Computed values

r2SCAN gives a 2D sheet of GaTaTe4 in P2/m (2 layers) a calculated band gap of 0.00 eV. Experimentally, GeO2 (rutile, P42/mnm) has a band gap of 4.68 eV. HSE06 gives GeO2 in P6_322 a calculated band gap of 4.98 eV.